Simulation summary

HISS run on S-substituted two-Si-backed N dangling bond in the interface region of Si3N4 on polar GaN surfaces, Ga-face (0001) GaN/a-Si3N4 interface 1, 2.7 Å into the Si3N4 (remark: one site in one model; a metastable level in HSE06; the glass itself may hold the carrier; the same calculation in HSE06 missed its lab check) finished: thermodynamic charge transition level ε(+1/0) referenced to the GaN valence band maximum = 0.89 eV
r²SCAN run on near-interface Ga dangling bond (3 × N back bonds) with OH added, SiO2 on polar GaN faces, at a depth of 0.6 Å in GaN, measured from interface 1 between its Ga face (0001) and SiO2 (remark: one site in one model; one charge is only metastable; a lower structure may be missing; the passivant also bonds to other atoms; the same calculation in HSE06 missed its lab check) finished: thermodynamic charge transition level ε(+1/0) referenced to the GaN valence band maximum = -0.49 eV
TASK run on O vacancy close to the GaN(0001)/Al2SiO5 interface, Al2SiO5/GaN interface #1 (Ga-polar, (0001)), 2.6 Å on the amorphous Al2SiO5 side, bonded to 2 Si (remark: one site in one model; a nearby site is lower; a lower state of another sort isn't counted; includes a wider rearrangement of the stack; not converged with the cell's size; a lower structure may be missing; the same calculation in HSE06 missed its lab check) finished: thermodynamic charge transition level ε(+2/0) referenced to the GaN valence band maximum = 1.86 eV
HISS run on V_Ga near the interface of pseudomorphic Al0.25Ga0.75N on GaN(0001), 1.6 Å into Al0.25Ga0.75N from interface 1, Ga-face (0001) GaN against Al0.25Ga0.75N, site bonded to 4 N (remark: one site in one model; a metastable level in HSE06; the defect moves or rebonds away from this site; the same calculation in HSE06 missed its lab check) finished: thermodynamic charge transition level ε(+3/+2) referenced to the GaN valence band maximum = 1.34 eV
r²SCAN run on O vacancy close to the GaN(0001)/Al2O3 interface, Ga-face (0001) GaN/a-Al2O3 interface 1, 4.8 Å into the Al2O3 (remark: one site in one model; includes a wider rearrangement of the stack; the defect moves or rebonds away from this site; a lower structure may be missing; the same calculation in HSE06 missed its lab check) finished: thermodynamic charge transition level ε(+2/0) referenced to the GaN valence band maximum = 2.33 eV
r²SCAN run on an N vacancy near the interface of HfO2 on GaN(0001), 4.1 Å into the GaN from interface 1, the Ga face, (0001), of GaN against HfO2, at a site bonded to 4 Ga (remark: one site in one model; the same calculation in HSE06 missed its lab check) finished: thermodynamic charge transition level ε(+3/+1) referenced to the GaN valence band maximum = 0.02 eV
TASK run on interstitial hydrogen close to the interface between pseudomorphic Al0.5Ga0.5N and GaN(0001), 6.3 Å into Al0.5Ga0.5N off interface 1, where GaN presents its Ga face (0001) to Al0.5Ga0.5N, +1 configuration bonded to 1 Ga + 1 N, -1 configuration bonded to 2 Al + 1 Ga (remark: one site in one model; one charge is only metastable; the H stays a proton, with its electrons on the stack's own atoms; the same calculation in HSE06 missed its lab check) finished: thermodynamic charge transition level ε(+1/0) referenced to the GaN valence band maximum = 3.50 eV